| Crystal | Space group | Functional | Net magnetic moment [μB per atom] |
|---|---|---|---|
| Cl6 Cu2 Ga1 | #12 | r2SCAN+U+rVV10 | 0.0 |